Simulation summary

bilayer of H-MoSTe (S-Mo-Te from the bottom) on WSe2 in AbA AbA stacking, atomic planes listed from the bottom, A/B/C for anions, layers strained to share one in-plane unit cell | rev-vdW-DF2 (remark: not checked against measurements; sensitive to the choice of valence shells) | energy relative to AbA BcB stacking: 87.44 meV per unit cell | interlayer spacing between the facing atomic planes: 3.678 Å
bilayer of MoSSe (Se-Mo-S from the bottom) on MoSe2 midway between AbA BcB and AbA CaC stacking, atomic planes listed from the bottom, A/B/C for anions, layers strained to share one in-plane unit cell | RPA@PBEsol on r²SCAN+rVV10 geometries (remark: not checked against measurements; sensitive to the layer spacing, which this method didn't relax) | energy relative to AbA BcB stacking: 15.33 meV per unit cell
bilayer of WSSe (Se-W-S from the bottom) on MoSSe (S-Mo-Se from the bottom) in AbA AbA stacking, atomic planes listed from the bottom, A/B/C for anions, layers strained to share one in-plane unit cell | optB86b-vdW (remark: not checked against measurements; sensitive to the choice of valence shells) | energy relative to AbA BcB stacking: 64.53 meV per unit cell | interlayer spacing between the facing atomic planes: 3.806 Å
R-stacked bilayer MoS2 halfway between the AbA BcB and AbA CaC stackings, +2% equibiaxial strain, bottom-up stacking notation, uppercase anions | RPA@PBEsol on r²SCAN+rVV10 geometries (remark: not checked against measurements; sensitive to the layer spacing, which this method didn't relax) | energy relative to AbA BcB stacking: 12.12 meV per unit cell
MoSe2 bilayer in the fully eclipsed AA configuration (AbA AbA), stacking written from the bottom layer up, anion sites capitalized | HSE06-D3(BJ) on r²SCAN+rVV10 geometries (remark: not checked against measurements; sensitive to the layer spacing, which this method didn't relax) | energy relative to AbA BcB stacking: 136.43 meV per unit cell
R-stacked bilayer WSe2 halfway between the AbA BcB and AbA CaC stackings, +1% equibiaxial strain, bottom-up stacking notation, uppercase anions | HSE06-D3(BJ) on r²SCAN+rVV10 geometries (remark: not checked against measurements; sensitive to the layer spacing, which this method didn't relax) | energy relative to AbA BcB stacking: 30.34 meV per unit cell
bilayer of WSSe (S-W-Se from the bottom) on WSSe (Se-W-S from the bottom) in AbA AbA stacking, stacking written from the bottom layer up, anion sites capitalized | DFT (LDA) (remark: not checked against measurements) | energy relative to AbA BcB stacking: 70.51 meV per unit cell | interlayer spacing between the facing atomic planes: 3.652 Å
a bilayer of MoSSe (S-Mo-Se from the bottom) on WSe2 midway between AbA BcB and AbA CaC stacking, sites lettered from the bottom, anions in capitals, strained to a common lattice | rev-vdW-DF2 in Quantum ESPRESSO on VASP's geometries (remark: not checked against measurements; sensitive to the choice of valence shells) | energy relative to AbA BcB stacking: 19.23 meV per unit cell
a bilayer of WSSe (S-W-Se from the bottom) on WSe2 in AbA AbA stacking, sites lettered from the bottom, anions in capitals, strained to a common lattice | DFT (LDA) (remark: not checked against measurements) | energy relative to AbA BcB stacking: 74.64 meV per unit cell | interlayer spacing between the facing atomic planes: 3.728 Å | electrostatic potential step (vacuum above minus below): 636.6 mV
parallel bilayer of MoSe2 on WSe2 midway between AbA BcB and AbA CaC stacking, atomic planes listed from the bottom, A/B/C for anions, layers strained to share one in-plane unit cell | optB86b-vdW (remark: not checked against measurements; sensitive to the choice of valence shells) | energy relative to AbA BcB stacking: 16.83 meV per unit cell | interlayer spacing between the facing atomic planes: 3.303 Å
parallel bilayer of H-WTe2 on H-MoTe2 in AbA CaC stacking, atomic planes listed from the bottom, A/B/C for anions, layers strained to share one in-plane unit cell | RPA@PBEsol on r²SCAN+rVV10 geometries (remark: not checked against measurements; sensitive to the layer spacing, which this method didn't relax) | energy relative to AbA BcB stacking: -2.48 meV per unit cell
bilayer of H-WSTe (Te-W-S from the bottom) on WSe2 with its upper layer shifted 1/6 of the cell's long diagonal from AbA AbA stacking, sites lettered from the bottom, anions in capitals, strained to a common lattice, AbA BcB is at 1/3 | r²SCAN+rVV10 (remark: not checked against measurements) | energy relative to AbA BcB stacking: 37.06 meV per unit cell | interlayer spacing between the facing atomic planes: 3.819 Å | electrostatic potential step (vacuum above minus below): -1399.2 mV